Formula, Space group, Theory, Result
trigonal Al₄As₂O₉, "P-3c1, #165", r²SCAN, vertical energy spacing from the valence band edge to the next band below 0.20 eV; smallest vertical gap to the next band up among states near the conduction band edge 0.00 eV; minimum energy spacing between the highest and second-highest valence bands near the band edge 0.00 eV; splitting between the spin-up and spin-down conduction band minima 0.00 eV; energy separation between the VBM and the opposite-spin valence band edge 0.00 eV
triclinic MnBr₃, "P-1, #2", r2SCAN+rVV10, vertical energy spacing from the valence band edge to the next band below 0.51 eV; smallest vertical gap to the next band up among states near the conduction band edge 1.64 eV; minimum energy spacing between the highest and second-highest valence bands near the band edge 0.25 eV
infinite-layer SrFeO₂, "P4/mmm, #123", r²SCAN, vertical energy spacing from the valence band edge to the next band below 0.89 eV
rhombohedral Cs₂SrTa₂O₇, "R-3m, #166", r²SCAN, vertical energy spacing from the valence band edge to the next band below 0.18 eV; smallest vertical gap to the next band up among states near the conduction band edge 1.19 eV; minimum energy spacing between the highest and second-highest valence bands near the band edge 0.04 eV
tetragonal Na₂FeAgAs₂, "P-4m2, #115", r²SCAN, vertical energy spacing from the valence band edge to the next band below 0.43 eV; smallest vertical gap to the next band up among states near the conduction band edge 0.04 eV; minimum energy spacing between the highest and second-highest valence bands near the band edge 0.36 eV
trigonal ZnIn₂S₄, "P3m1, #156", r2SCAN+rVV10, vertical energy spacing from the valence band edge to the next band below 0.00 eV; smallest vertical gap to the next band up among states near the conduction band edge 1.44 eV; minimum energy spacing between the highest and second-highest valence bands near the band edge 0.00 eV; mean valence-band hole mass parallel to the layers 0.54 m_e
tetragonal Sr₂Cu₂CoO₂Se₂, "I4/mmm, #139", r²SCAN, vertical energy spacing from the valence band edge to the next band below 0.01 eV; smallest vertical gap to the next band up among states near the conduction band edge 0.42 eV; minimum energy spacing between the highest and second-highest valence bands near the band edge 0.00 eV
rhombohedral Sr₂NI, "R-3m, #166", r2SCAN+rVV10, vertical energy spacing from the valence band edge to the next band below 0.04 eV; smallest vertical gap to the next band up among states near the conduction band edge 1.23 eV; minimum energy spacing between the highest and second-highest valence bands near the band edge 0.00 eV; limited electron density-of-states effective mass 1.24 m_e
tetragonal RbMg₂Ta₃O₁₀, "P4/mmm, #123", "a calculation of effective masses (r2SCAN on HSE06's structure, without spin-orbit coupling)", vertical energy spacing from the valence band edge to the next band below 0.18 eV; smallest vertical gap to the next band up among states near the conduction band edge 0.00 eV; minimum energy spacing between the highest and second-highest valence bands near the band edge 0.08 eV
trigonal Mg₂Ga₂Se₂S₃, "P-3m1, #164", r2SCAN+rVV10, vertical energy spacing from the valence band edge to the next band below 0.00 eV; smallest vertical gap to the next band up among states near the conduction band edge 0.51 eV; minimum energy spacing between the highest and second-highest valence bands near the band edge 0.00 eV; splitting between the spin-up and spin-down conduction band minima 0.00 eV; energy separation between the VBM and the opposite-spin valence band edge 0.00 eV; larger of the average electron and hole effective masses 2.19 m_e
orthorhombic KMnSb, "Cmcm, #63", r2SCAN+rVV10, vertical energy spacing from the valence band edge to the next band below 0.16 eV; smallest vertical gap to the next band up among states near the conduction band edge 0.00 eV; minimum energy spacing between the highest and second-highest valence bands near the band edge 0.10 eV
rhombohedral Sr₂GaN₂I, "R-3m, #166", r2SCAN+rVV10, vertical energy spacing from the valence band edge to the next band below 0.52 eV; smallest vertical gap to the next band up among states near the conduction band edge 2.50 eV; minimum energy spacing between the highest and second-highest valence bands near the band edge 0.35 eV; splitting between the spin-up and spin-down conduction band minima 0.00 eV; energy separation between the VBM and the opposite-spin valence band edge 0.00 eV
rhombohedral MgHgP₂S₆, "R3, #146", r2SCAN+rVV10, vertical energy spacing from the valence band edge to the next band below 0.51 eV
trigonal InGaS₃, "P-3m1, #164", r2SCAN+rVV10, vertical energy spacing from the valence band edge to the next band below 0.00 eV; smallest vertical gap to the next band up among states near the conduction band edge 0.27 eV; minimum energy spacing between the highest and second-highest valence bands near the band edge 0.00 eV; splitting between the spin-up and spin-down conduction band minima 0.00 eV; energy separation between the VBM and the opposite-spin valence band edge 0.00 eV; electron effective mass averaged in the layer plane 0.20 m_e
monoclinic Bi₃SICl₂, "C2/m, #12", r2SCAN+rVV10, vertical energy spacing from the valence band edge to the next band below 0.29 eV; smallest vertical gap to the next band up among states near the conduction band edge 0.22 eV; minimum energy spacing between the highest and second-highest valence bands near the band edge 0.17 eV
orthorhombic NaSnI₃, "Imm2, #44", r2SCAN+rVV10, vertical energy spacing from the valence band edge to the next band below 1.17 eV; smallest vertical gap to the next band up among states near the conduction band edge 1.41 eV; minimum energy spacing between the highest and second-highest valence bands near the band edge 1.03 eV
hexagonal WMoSe₄, "P-6m2, #187", r²SCAN, vertical energy spacing from the valence band edge to the next band below 0.23 eV; smallest vertical gap to the next band up among states near the conduction band edge 0.33 eV; minimum energy spacing between the highest and second-highest valence bands near the band edge 0.19 eV; larger of the average electron and hole effective masses 0.83 m_e
tetragonal SrHfN₂, "P4/nmm, #129", r²SCAN, vertical energy spacing from the valence band edge to the next band below 0.00 eV; smallest vertical gap to the next band up among states near the conduction band edge 0.70 eV; minimum energy spacing between the highest and second-highest valence bands near the band edge 0.00 eV; splitting between the spin-up and spin-down conduction band minima 0.00 eV; energy separation between the VBM and the opposite-spin valence band edge 0.00 eV
trigonal NaCrTe₂, "P-3m1, #164", r²SCAN, vertical energy spacing from the valence band edge to the next band below 0.00 eV; smallest vertical gap to the next band up among states near the conduction band edge 0.24 eV; minimum energy spacing between the highest and second-highest valence bands near the band edge 0.00 eV
KAcSiSe4, P21, r2SCAN+rVV10, vertical energy spacing from the valence band edge to the next band below 0.30 eV; smallest vertical gap to the next band up among states near the conduction band edge 0.28 eV; minimum energy spacing between the highest and second-highest valence bands near the band edge 0.20 eV
TlBa2Ta3O10, P4/mmm, r²SCAN, vertical energy spacing from the valence band edge to the next band below 0.00 eV; smallest vertical gap to the next band up among states near the conduction band edge 0.65 eV; minimum energy spacing between the highest and second-highest valence bands near the band edge 0.00 eV
monoclinic Cd₅Te₄Cl₂, "C2, #5", r2SCAN+rVV10, vertical energy spacing from the valence band edge to the next band below 0.02 eV; smallest vertical gap to the next band up among states near the conduction band edge 0.29 eV; minimum energy spacing between the highest and second-highest valence bands near the band edge 0.01 eV; splitting between the spin-up and spin-down conduction band minima 0.00 eV; energy separation between the VBM and the opposite-spin valence band edge 0.00 eV